DFT results

| crystal | space group | system | theory | remark | result |
|---|---|---|---|---|---|
| CN5Ti6 | #12 | - | r2SCAN meta-GGA | - | density of states within about 0.4 eV of the Fermi energy 0.354 states/eV per atom |
| AlB5N6 | #156 | - | r2SCAN meta-GGA | - | density of states within about 0.4 eV of the Fermi energy 0.114 states/eV per atom |
| WVO4 | Cmmm | spins alternating (001) planes | DFT (PBE) | - | density of states within about 0.4 eV of the Fermi energy 0.548 states/eV per atom; largest atomic spin magnetic moment 1.159 μ_B; energy relative to the ferromagnetically initialized configuration 6.01 meV per V atom |
| La-123 (La-123) | - | biaxial ε∥ = +3%, (001) plane | DFT (PBEsol) | doubtful | density of states within about 0.4 eV of the Fermi energy 0.459 states/eV per atom |
| indium(III) arsenide (InAs) | #59 | lattice parameters set to InSb values | DFT (PBEsol) | - | density of states within about 0.4 eV of the Fermi energy 0.474 states/eV per atom |
| FeMnNi2 | #47 | - | DFT (PBEsol) | - | density of states within about 0.4 eV of the Fermi energy 0.961 states/eV per atom; largest atomic spin magnetic moment 2.759 μ_B |
| Ta3Ni2Si | Fd-3m | at 5 GPa | DFT (PBEsol) | doubtful: the average over energy may be far from the value at the Fermi level itself, and can even change the other way | density of states within about 0.4 eV of the Fermi energy 0.830 states/eV per atom |
| Co2Ni3Si10 | #71 | +3% axial strain along [100] at fixed cross-section | DFT-LDA | doubtful: the average over energy may be far from the value at the Fermi level itself, and can even change the other way | density of states within about 0.4 eV of the Fermi energy 0.195 states/eV per atom |
| m-B3Ni4 | - | biaxial ε∥ = -2%, (001) plane | DFT-LDA | - | density of states within about 0.4 eV of the Fermi energy 0.389 states/eV per atom; elastic strain energy 10.76 meV per atom; average of the two in-plane principal stresses (tension taken as positive) -10.98 GPa |
| HfS4V | #187 | NM calculation | PBE+D3(BJ) | - | density of states within about 0.4 eV of the Fermi energy 0.508 states/eV per atom; energy relative to the ferromagnetically initialized configuration 52.26 meV per V atom |
| B2 MgY | #221 | starting from the CsCl-type structure | WC | - | density of states within about 0.4 eV of the Fermi energy 1.052 states/eV per atom |
| ordered Sb2Se0.5S0.5 | #164 | - | r2SCAN+rVV10 | doubtful | density of states within about 0.4 eV of the Fermi energy 0.419 states/eV per atom |
| S10Ta3V | #6 | - | r2SCAN meta-GGA | - | density of states within about 0.4 eV of the Fermi energy 0.341 states/eV per atom |
| W4Se3Te5 | Pm | +1.5% biaxial strain in the (001) plane, other dimensions held | DFT-LDA | - | density of states within about 0.4 eV of the Fermi energy 0.282 states/eV per atom |
| CdO3Sn2 | #129 | - | rev-vdW-DF2 | - | density of states within about 0.4 eV of the Fermi energy 0.207 states/eV per atom |
| C7Ta5W2 | #166 | uniaxial strain ∥ [1-100]: -2% | r2SCAN meta-GGA | - | density of states within about 0.4 eV of the Fermi energy 0.342 states/eV per atom; elastic strain energy 6.589 meV per atom; σ_uniaxial (tensile > 0) -9.877 GPa |
| CN7Nb8 | #12 | uniaxial strain ∥ [100]: +1% | LAK | - | density of states within about 0.4 eV of the Fermi energy 0.261 states/eV per atom |
| CdMn3Te4 | P-3m1 | no spin | DFT (PBEsol) | - | density of states within about 0.4 eV of the Fermi energy 1.025 states/eV per atom |
| WIr3O8 | R-3 | +1.2% biaxial strain in the (0001) plane | DFT (PBE) | - | density of states within about 0.4 eV of the Fermi energy 0.302 states/eV per atom |
| Al6CuPt2Ti3 | #44 | biaxial ε∥ = +2%, (010) plane | DFT-LDA | - | density of states within about 0.4 eV of the Fermi energy 0.536 states/eV per atom; elastic strain energy 8.236 meV per atom; average of the two in-plane principal stresses (tension taken as positive) 4.420 GPa |
| CrPdOSe | Pm | - | DFT (PBE) | - | density of states within about 0.4 eV of the Fermi energy 0.598 states/eV per atom; largest atomic spin magnetic moment 1.928 μ_B |
| CaMg4Y | #187 | biaxial ε∥ = -1.6%, (0001) plane | DFT (PBE) | - | density of states within about 0.4 eV of the Fermi energy 0.823 states/eV per atom |
| W5Si3 | I4/mcm | -1% uniaxial strain along [001] | DFT (PBEsol) | - | density of states within about 0.4 eV of the Fermi energy 0.544 states/eV per atom; elastic strain energy 1.657 meV per atom; σ_uniaxial (tensile > 0) -3.634 GPa |
| C6Si5V | #115 | uniaxial strain ∥ [001]: +0.75% | GFN1-xTB (tight binding) | - | density of states within about 0.4 eV of the Fermi energy 0.385 states/eV per atom; elastic strain energy 0.372 meV per atom; σ_uniaxial (tensile > 0) 1.359 GPa |
| Ca3Cl2Cu2O4 | #139 | uniaxial strain ∥ [001]: -2.4% | DFT (PBEsol) | - | density of states within about 0.4 eV of the Fermi energy 0.144 states/eV per atom; elastic strain energy 1.748 meV per atom; σ_uniaxial (tensile > 0) -1.856 GPa |
| Ga5TiV | #26 | biaxial ε∥ = -1%, (010) plane | PW91 | - | density of states within about 0.4 eV of the Fermi energy 0.493 states/eV per atom |
| AlIn | P4/mmm | - | WC | - | density of states within about 0.4 eV of the Fermi energy 0.434 states/eV per atom |
| Pb3C2Ge | P63mc | - | DFT-LDA | - | density of states within about 0.4 eV of the Fermi energy 0.293 states/eV per atom |
| Pr2Ta2O9 | C2/m | - | DFT (PBEsol) | doubtful | density of states within about 0.4 eV of the Fermi energy 0.609 states/eV per atom; spin polarization ratio near the Fermi energy 99.34 % |
| Hf3Si8Ta5 | #6 | - | rVV10 | - | density of states within about 0.4 eV of the Fermi energy 0.477 states/eV per atom |
| C7Si5 | #8 | - | r2SCAN+D3(BJ) | - | density of states within about 0.4 eV of the Fermi energy 0.085 states/eV per atom |
| InVSe4 | P21/c | spins alternating (001) planes | DFT-LDA | - | density of states within about 0.4 eV of the Fermi energy 0.667 states/eV per atom; largest atomic spin magnetic moment 0.650 μ_B |